Calculated properties

With LC-ωPBE-D3(BJ)/SMD//B3LYP-D4 with no outer waters, we obtain for the aqueous conversion of [Zn(CH2N5)(OH)(H2O)3] (distorted trigonal bipyramidal, singlet, ligand bound by 1 ring N) to [Zn(CH2N5)(OH)(H2O)2] (tetrahedral, singlet, ligand bound by 1 ring N) (balanced by liquid water; ligand, in any protonation state: 5-aminotetrazolate) (remark: not checked against measurements) a ΔG°(25 °C) of -10.3 kJ/mol.
With LC-ωPBE-D3(BJ)/SMD//B3LYP-D4 with no outer waters, we obtain for the aqueous conversion of [TeO2(C2H3O2)(OH)3]²⁻ (octahedral, singlet, ligand bound by 1 carboxyl O) to [TeO3(C2H3O2)(OH)]²⁻ (trigonal bipyramidal, singlet, ligand bound by 1 carboxyl O) (balanced by liquid water; ligand, in any protonation state: acetate) (remark: not checked against measurements) a ΔG°(25 °C) of 7.2 kJ/mol.
Calculations on the aqueous conversion of [Y(H2PO4)2(H2O)6]⁺ (square antiprismatic, singlet, ligand bound by 2 phosphoryl O, protonated at phosphoryl O ×4) to [Y(H2PO4)2(H2O)7]⁺ (capped square antiprismatic, singlet, ligand bound by 2 phosphoryl O, protonated at phosphoryl O ×4) (balanced by liquid water; ligand, in any protonation state: phosphate) with ωB97M-V/SMD//B3LYP-D4 with 12 explicit outer waters and a learned potential's vibrations (remark: not checked against measurements; unsure by about 10 kJ/mol) yield a ΔG°(25 °C) of 40.0 kJ/mol.
With LC-ωPBE-D3(BJ)/SMD//B3LYP-D4 with no outer waters, we obtain for the aqueous conversion of [Pb(CH2N5)2(H2O)3] (roughly square pyramidal, singlet, ligand bound by 2 ring N) to [Pb(CH2N5)(CH3N5)(OH)] (trigonal pyramidal, singlet, ligand bound by 2 ring N, protonated at ring N) (balanced by liquid water; ligand, in any protonation state: 5-aminotetrazolate) (remark: not checked against measurements) a ΔG°(25 °C) of -15.5 kJ/mol.